CoNiGeSi (space group Pm) (-0.5% biaxial strain in the (001) plane) was studied in PBEsol, where its mean density of states in a window of roughly ±0.2 eV centred on EF equals 0.351 states/eV per atom, its strain energy Es equals 0.612 meV per atom and its avg. in-plane stress (+ = tension) equals -1.529 GPa.
MnFe3Co3Pt (space group Pmm2) (+0.8% biaxial strain in the (010) plane) was studied in r2SCAN, where its net magnetization equals 2.26 μB/atom.
Within MACE-MPA-0 (machine-learned potential), InAlS3 (space group R3c) (-1% biaxial strain in the (0001) plane) is found to have a strain energy Es of 2.147 meV per atom and an avg. in-plane stress (+ = tension) of -1.755 GPa.
Zr2Si5C7 (space group R3m) was studied in r2SCAN, where its volume equals 12.0 Å³/atom.
KGaC2O6 (space group R-3) was studied in WC, where its electron effective mass m* equals 1.04 m0.
Within PBEsol, CsMg3CdP3 (space group Pmm2) is found to have a lattice parameter a of 4.336 Å, a length of lattice vector b of 4.370 Å, a unit-cell parameter c of 10.41 Å, a theoretical density of 3.461 g cm⁻³ and a mean nearest-neighbour distance of 2.717 Å.
Within PBEsol, CoNiAgSb4 (space group C2/m) (+0.5% biaxial strain in the (010) plane) is found to have a mean density of states in a window of roughly ±0.4 eV centred on EF of 0.540 states/eV per atom, a strain energy Es of 0.316 meV per atom and an avg. in-plane stress (+ = tension) of 0.483 GPa.
Within r2SCAN, Cd4S2SeTe (space group I-42m) is found to have a volume of 28.5 Å³/atom.
Within r2SCAN, KBa2O6Br (space group R-3) is found to have an onset energy of strong light absorption (abs. coeff. 10/μm) of 3.786 eV, a power reflection coefficient at 589 nm of 11.23 %, an index of refraction n for 589 nm light of 2.008, an absorption index k at 589 nm of 0.000, an index of refraction n for 193 nm light of 2.479 and an absorption index k at 193 nm of 0.430.
CrHfTaC3 (space group Imm2) was studied in SevenNet-0 (machine-learned potential) (remark: without LO-TO splitting), where its top zone-centre optical mode equals 627 cm^-1.
MnPd4Pt (space group C2/m) was studied in HSE06, where its calculated band-gap energy equals 0.00 eV.
CdZr3C2 (space group P63/mmc) was studied in r2SCAN, where its theoretical density equals 6.810 g cm⁻³, its mean nearest-neighbour distance equals 2.440 Å, its lattice parameter a equals 3.346 Å, its unit-cell parameter c equals 20.62 Å and its mean Cd-site bond distance (CN = 12) equals 3.280 Å.
NbPd2 (space group Immm) was studied in r2SCAN, where its volume equals 15.6 Å³/atom.
MgCdHg2Se4 (space group P-1) (+1.2% biaxial strain in the (010) plane) was studied in r2SCAN, where its calculated band-gap energy equals 1.65 eV.
CaPbHgO2Cl2 (space group Cm) was studied in MACE-MPA-0 (machine-learned potential), where its B0 equals 39 GPa.
Within r2SCAN+SOC, TaW3Cu2 (space group Cmmm) (-3% uniaxial strain along [010]) is found to have a mean density of states in a window of roughly ±0.2 eV centred on EF of 0.647 states/eV per atom.
CoAg (space group R-3m) (at 8 GPa) was studied in PBEsol+DMFT, where its largest long-lived d-shell local moment in the paramagnetic state equals 1.316 μ_B, its largest instantaneous d-shell magnetic moment equals 1.755 μ_B and its m*/m_band equals 4.384.
Within MACE-MPA-0 (machine-learned potential), TlSe-type InGaTe2 (space group I4/mcm) (+1% uniaxial strain along [100]) is found to have a volume of 31.5 Å³/atom.
Within vdW-DF3-opt1, NaAgGa2Te4 (space group I-42m) is found to have a calculated band-gap energy of 0.00 eV.
Within r2SCAN, tantalum diarsenide (space group C2/m) (-1% biaxial strain in the (001) plane) is found to have a volume of 17.8 Å³/atom.
Within LDA, Ta4AlGa (space group Cmmm) is found to have a volume of 16.5 Å³/atom.
NaClF6 (space group R-3m) was studied in r2SCAN, where its hole effective mass mh* harmonically averaged over directions equals 3.756 m0.
Within HSE06, Pb3Si3N8 (space group P-6) (-1.6% biaxial strain in the (0001) plane) is found to have a calculated minimum vertical band gap of 1.470 eV, a strain energy Es of 6.029 meV per atom and an avg. in-plane stress (+ = tension) of -4.264 GPa.
Pb4GeSe2Te3 (space group I4mm) (on the lattice of Pb4SnSe2Te3) was studied in LC-ωPBE+SOC, where its calculated minimum vertical band gap equals 3.394 eV.